[r²SCAN molecular dynamics] Ge (space group Fd-3m), recoiling Ge atom, bonded to 4 Ge, 144-atom cell at 0 K (remark: not checked against measurements): mean threshold displacement energy (for any lasting damage, over 6 random directions) = 22.9 eV, lowest threshold displacement energy (for any lasting damage, of 10 directions tried) = 9.52 eV, mean threshold displacement energy (for a Frenkel pair, not necessarily of the struck atom, over 6 random directions) = 22.9 eV, lowest threshold displacement energy (for a Frenkel pair, not necessarily of the struck atom, of 10 directions tried) = 9.52 eV